First-principles data

Task: estimate the rigid-ion Morse (force field) result for ZnNiO2 [Pmmm].
Answer: Debye temperature from elastic constants 636.6 K

Task: estimate the PBEsol result for ordered GeTe0.25Se0.75 [R3m].
Answer: Debye temperature from elastic constants 257.9 K

Q: What does r2SCAN give for TiZrSi2O8 [Immm]?
A: The Debye temperature from elastic constants is 867.7 K.

Task: estimate the PBEsol result for GaNa4I5 [C2/m].
Answer: Debye temperature from elastic constants 154.8 K

Task: estimate the BEEF-vdW result for ordered Mg0.2Cd0.8S [I-4m2].
Answer: Debye temperature from elastic constants 229.2 K

Q: What does HSE06 give for AlNb2SiGe [Imm2]?
A: The Debye temperature from elastic constants is 493.2 K.

Q: What does PBEsol give for WHf2Si6 [C222]?
A: The Debye temperature from elastic constants is 518.5 K.

Q: What does HSE06 give for PdTi2Si2 [Immm]?
A: The Debye temperature from elastic constants is 539.6 K.

Task: estimate the LDA result for InAgCl3Br [P1].
Answer: Debye temperature from elastic constants 101.7 K

Task: estimate the r2SCAN result for zirconium diselenide (ZrSe2) [C2/m].
Answer: Debye temperature from elastic constants 264.2 K

Task: estimate the PBEsol result for LaHf2Cu3In6 [C2/m].
Answer: Debye temperature from elastic constants 265.1 K

Task: estimate the PBEsol result for Nb2TiB4 [Immm].
Answer: Debye temperature from elastic constants 897.4 K

Task: estimate the PBEsol result for AlGa6YN8 [P-42m].
Answer: Debye temperature from elastic constants 534.3 K

Task: estimate the PBEsol result for CuNa5O2Te [P4/mmm].
Answer: Debye temperature from elastic constants 277.6 K

Q: What does MACE-MPA-0 (machine-learned potential) give for Ta5WLi4 [Cmmm] (remark: doubtful: it relaxed to a cell whose proportions differ from the given one's by over 8%)?
A: The Debye temperature from elastic constants is 169.9 K.

Task: estimate the PBEsol result for Ca3RhC4 [C2/m].
Answer: Debye temperature from elastic constants 397.1 K